{"compound": "ordered Cd₀.₇₅Hg₀.₂₅Se₀.₆₂₅Te₀.₃₇₅", "space_group": "P3m1", "method": "DFT-PBEsol", "formation energy [eV/atom]": -0.4}
{"compound": "Pt₂CdGa₂", "space_group": "P3̄m1", "method": "DFT-PBEsol", "formation energy [eV/atom]": -0.5}
{"compound": "SrCa₂TeSe₂", "space_group": "Cm", "method": "DFT-r2SCAN", "volume [Å³/atom]": 30}
{"compound": "aluminum sulfide (Al₂S₃)", "space_group": "I4₁md", "method": "DFT-r2SCAN", "volume [Å³/atom]": 24}
{"compound": "Au₂AgIn₂Sn", "space_group": "P4̄m2", "system": "-0.75% biaxial strain in the (001) plane", "method": "HSE12s", "lowest optical phonon at the zone centre (negative if imaginary) [cm⁻¹]": 40.42}
{"compound": "ordered ZrS₁.₅Te₀.₅", "space_group": "P3m1", "system": "+1% biaxial strain in the (0001) plane", "method": "rVV10", "volume [Å³/atom]": 25}
{"compound": "As₄O₇", "space_group": "P1̄", "method": "DFT-PBEsol", "calculated smallest direct gap [eV]": 2.486}
{"compound": "Mg₂AsCl", "space_group": "P4/mmm", "method": "PET-MAD-S 1.6 (machine-learned potential)", "elastic constant C44 [GPa]": 41.81, "Poisson's ratio (Hill average)": 0.232, "longitudinal speed of sound in a polycrystal [km/s]": 5.733, "transverse speed of sound in a polycrystal [km/s]": 3.386, "elastic Debye temperature [K]": 409.9}
{"compound": "ordered Zr₀.₂₅Ti₀.₇₅Te₂", "space_group": "R3̄m", "system": "-0.5% uniaxial strain along [1-100]", "method": "rVV10", "calculated band gap [eV]": 0.0}
{"compound": "ordered CuBS₀.₅TeSe₀.₅", "space_group": "C2", "method": "DFT-r2SCAN", "lowest optical phonon at the zone centre (negative if imaginary) [cm⁻¹]": 61.76}
{"compound": "HfCuSi₂", "space_group": "P4/nmm", "system": "-1.2% biaxial strain in the (001) plane", "method": "r2SCAN+SOC", "density of states within about 0.2 eV of the Fermi level [states/eV per atom]": 0.350, "energy relative to the unstrained cell [meV/atom]": 3.356, "mean in-plane stress, positive in tension [GPa]": -3.178}
{"compound": "MoAu₂Cu", "space_group": "P4/mmm", "method": "EAM (force field)", "remark": "without LO-TO splitting", "highest zone-center phonon frequency [cm-1]": 172}
{"compound": "ordered Mg₀.₅Zn₀.₅Zr", "space_group": "P4/mmm", "method": "DFT-r2SCAN", "resistivity from phonons at 300 K (in the basal plane) [μΩ cm]": 28.97, "resistivity from phonons at 300 K (along c) [μΩ cm]": 47.83, "electron-phonon coupling constant λ": 0.572, "electrons' mean free path at 300 K [nm]": 4.019}
{"compound": "NbMn4Mg", "space_group": "F-43m", "method": "MACE-MPA-0 (machine-learned potential)", "remark": "without LO-TO splitting", "highest zone-center phonon frequency [cm-1]": 245}
{"compound": "ordered BaScAgTe₂.₅Se₀.₅", "space_group": "Amm2", "method": "DFT-PBEsol", "formation energy [eV/atom]": -1.2}
{"compound": "Cd₃Be₃Se₅Te", "space_group": "P3m1", "method": "GW (G0W0@HSE06)", "calculated smallest direct gap [eV]": 2.368}